Simulation summary

- ferroelectric LiNbO3 (R3c): HSEsol electronic permittivity 4.62; vs observed: electronic permittivity 4.5 (single crystal, at 1060 nm, square of refractive index at 1.06 um)
- barium azide (Ba(N₃)₂) (P2₁/m, no. 11): B3LYP electronic permittivity 2.75
- double perovskite barium magnesium tungstate: DFT (r2SCAN) electronic permittivity 4.19
- strontium thiogallate (SrGa₂S₄) (Fddd, no. 70): DFT-LDA electronic permittivity 5.72
- kotoite-type magnesium orthoborate: DFT (r2SCAN) electronic permittivity 2.71
- 6H-ZnBa₃Sb₂O₉: hybrid DFT (HSE06) electronic permittivity 3.74
- NaCl-type strontium sulfide, geometry optimized at the r²SCAN+rVV10 level: r²SCAN+rVV10 with independent particles and HSE06's gap electronic permittivity 4.29; vs observed: electronic permittivity 4.36 (rock-salt)
- neodymium dititanate (Nd₂Ti₂O₇) (P2₁, no. 4): hybrid DFT (HSE06) electronic permittivity 4.66
- cubic potassium tantalate: DFT (r2SCAN) electronic permittivity 4.91; vs observed: electronic permittivity 4.592
- ZrTe₃O₈ (Ia3̄, no. 206): revPBE electronic permittivity 4.36
- paraelectric antimony sulfoiodide: RPBE (remark: it relaxed far from the starting structure) electronic permittivity 4.80; vs observed: SbSI (phase not stated): electronic permittivity 10 (along c, 295 K)
- rock-salt barium selenide (Fm3̄m, no. 225): r²SCAN0 electronic permittivity 4.40; vs observed: electronic permittivity 4.97 (rock-salt)